Simulation summary

Calculations on N(CH3)3(ads) on W(110) with rev-vdW-DF2 (remark: this method missed its lab check) yield an adsorption energy E_ads (negative = bound) of -1.23 eV and a reaction energy to form it from the gases CH4, NH3 and H2 of 1.39 eV.
Calculations on an O atom (bonded to 1 In and 2 Ga; 3.88 Å from the defect) at interstitial H (charge +1; as a hydroxyl; nearest metals Ga at 2.4 Å, Zn at 2.5 Å, Zn at 2.7 Å, Zn at 2.8 Å and Ga at 2.9 Å) in a-InGaZnO4 with r2SCAN (remark: not checked against measurements; a learned potential made the glass; includes a lasting rearrangement of the glass; without the cell's charged background, about 0.2 eV higher per unit of positive charge; with the core hole its sign may differ) yield an initial-state O 1s binding energy relative to the average for oxygen in the defect-free film of 0.55 eV and a ΔE_B(O 1s, initial state) with respect to the same site in the defect-free cell of 0.08 eV.
With a collision-limit estimate on CCSD(T)//PBE0-D3(BJ), we obtain for the gas-phase reaction TaF4(OiPr) → TaF3(OiPr) + F (remark: not checked against measurements) a maximum possible log10 k∞ at 200 °C, k∞ in s⁻¹ of -47.9, a maximum possible log10 k∞ at 300 °C, k∞ in s⁻¹ of -36.5 and a maximum possible log10 k∞ at 400 °C, k∞ in s⁻¹ of -28.5.
Calculations on a C atom (in a molecule with no bond to the surface; bonded to 3 H and C) of intact adsorbed RuCpEt(CO)2 on OH-terminated amorphous SiO2 (4.1 OH nm⁻²) (coverage = 0.69/nm2) with r2SCAN on r2SCAN+rVV10 geometries (remark: one small patch, and a learned potential made the glass; the surface is metastable, as it has a lower form) yield a C Bader charge (ground state) of -0.04 e, a Bader atomic charge q(C) in the core-hole final state, hole charge counted of -1.11 e and a ΔN_Bader of the adsorbate (core-hole state minus ground state, overestimates charge transfer) of 0.04.
With optB88-vdW//r2SCAN+rVV10, we obtain for the reaction MoCl5 → MoCl4* + Cl* at a full inhibitor layer of ethanol (bound by EtOH → C2H5O* + ½ H2; 5.7 per nm²), less one molecule per cell, on clean (0001) facet of Ru (supercell area of 1.57 nm²) (remark: not checked against measurements; an unconfirmed saddle; the inhibitors move aside, over an unknown barrier) a transition-state energy referenced to the reactants at infinite separation of -3.71 eV, a transition-state energy relative to the adsorbed state of 0.54 eV and an inhibitor-induced shift in transition-state energy (inhibited minus uninhibited surface, each at its best site) of 1.25 eV.
Calculations on the step TaBr2* + H* → TaBr* + HBr* on Al3Ta(110) with Al termination with RPBE//rev-vdW-DF2 (remark: this method puts whole depositions too far uphill) yield a reaction energy for separately adsorbed reactants and products of 1.51 eV.
Calculations on Al-doped polar orthorhombic HfO2 (Pca2₁) with Al on 6.25% of cation sites and charge-compensating vacancies on 1.56% of O sites ((001) film under -3% biaxial strain, one quasirandom Hf30Al2O63 supercell, lowest of the unconstrained polarization-reversal paths found, 32 f.u. reversed) with r2SCAN+rVV10 (remark: not checked against measurements; the path passes a structure below both polar states) yield a polarization switching barrier of 36.6 meV per formula unit.
Calculations on H3PO4-induced Si–N bond scission at the Si(NH2)2-NH unit of the silicon nitride model ring Si(NH2)2NH(SiH2NH)2 in water (associative pathway, 3 additional explicit waters, etchant concentration 1 mol/L) with PBE0-D3(BJ)/SMD//B3LYP-D4 (remark: this method missed its lab check) yield a ΔG(separated reactants → reactant complex) at 25 °C of -19.6 kJ/mol, a G(TS1) − G(separated reactants) for Si–O formation at 25 °C of 3.6 kJ/mol, a free energy of intermediate 1 (adduct) at 25 °C with respect to the separated reactants of -25.3 kJ/mol, a Gibbs free energy of the second intermediate (adduct) relative to the separated reactants at 25 °C of -48.4 kJ/mol, a ΔG‡ for Si-N bond cleavage via TS3 measured from the separated reactants at 25 °C of -34.6 kJ/mol and a product-complex free energy at 25 °C, referenced to the free reactants of -100.1 kJ/mol.
Calculations on the reaction Sc* + 3 F* + 2 SiI4(g) → Sc vacancy + ScFI2(g) + 2 SiFI3(g) at a top Sc atom (originally bonded to 6 F) on ScF3(100) (6-fold coordinated site) (cell area 1.62 nm²) with r2SCAN+rVV10 (remark: this method missed its lab check on which materials etch; includes a rearrangement of the surface; the vacancy's form may be peculiar to r2SCAN+rVV10) yield an overall reaction energy, normalised to the number of atoms removed of 3.80 eV.
Calculations on the Mg_Si–C_Si center in beta-Si3N4 (charge -1, C1 symmetry, local vibrational mode: the 3rd highest of 3 found about its light atoms, mostly of atoms other than the defect's C, in a phonon gap) with RPBE at r2SCAN's lattice (remark: its lab check passed, but had no case like this; further local modes may be missing; may lie within the host's longitudinal optical band) yield a harmonic wavenumber of 779 cm⁻¹.
With B3LYP-D4/C-PCM, we obtain for the first transition state in the aqueous cleavage of the Si-O bond of Si(OH)2-O in the ring Si(OH)2O(SiH2O)3 (a cluster model of SiO2) by HF (3 further explicit waters, etchant at 1 mol/L, associative path; at this point: Si-F forms and 2 H transfers) a d(Si–O) for the bond to the leaving group of 1.678 Å, an imaginary frequency (absolute value) of 165 cm⁻¹, a Si···F distance for the bond being formed of 2.105 Å and a ∠(incoming group···central atom–leaving group) of 177 °.
Calculations on a Rh_i center in RhSi [Pnma] with r2SCAN (remark: this method missed its lab check on diffusion in compounds) yield a migration barrier along b of 0.89 eV and a b-axis diffusion activation energy, E_f + E_m, stoichiometric crystal at 300 °C of 4.21 eV.